DFT results

* monoclinic Tl3Ce2SnS6 (space group C2/m): r2SCAN+rVV10 total DOS at the Fermi energy calculated with SOC 0.89 per eV per atom
* orthorhombic MnTa2S5 (space group Cmcm): r2SCAN+rVV10 total DOS at the Fermi energy calculated with SOC 0.18 per eV per atom, cohesive energy with SOC 5.37 eV atom⁻¹
* orthorhombic Hf3CuZn3 (space group Imm2): DFT-r2SCAN total DOS at the Fermi energy calculated with SOC 0.78 per eV per atom, cohesive energy with SOC 3.96 eV atom⁻¹
* orthorhombic NaPtPb2 (space group Cmcm): DFT-r2SCAN total DOS at the Fermi energy calculated with SOC 0.36 per eV per atom
* cubic PaPt5 (space group F-43m): DFT-r2SCAN total DOS at the Fermi energy calculated with SOC 0.44 per eV per atom
* orthorhombic YSc4Sb5 (space group Immm): r2SCAN+rVV10 total DOS at the Fermi energy calculated with SOC 0.14 per eV per atom
* Zr6SnSb (space group Amm2): DFT-r2SCAN total DOS at the Fermi energy calculated with SOC 0.67 per eV per atom
* triclinic BaPt6Si4 (space group P1): DFT-r2SCAN total DOS at the Fermi energy calculated with SOC 0.33 per eV per atom
* orthorhombic Mg2NbIr3 (space group Cmmm): DFT-r2SCAN total DOS at the Fermi energy calculated with SOC 0.20 per eV per atom, cohesive energy with SOC 5.39 eV atom⁻¹
* SrEuCu2Sn4 (space group Amm2): DFT-r2SCAN total DOS at the Fermi energy calculated with SOC 0.44 per eV per atom
* orthorhombic SrIr5Zn7 (space group Imm2): DFT-r2SCAN total DOS at the Fermi energy calculated with SOC 0.57 per eV per atom
* rhombohedral La8Ir3AuTe4 (space group R-3m): r2SCAN+rVV10 total DOS at the Fermi energy calculated with SOC 0.76 per eV per atom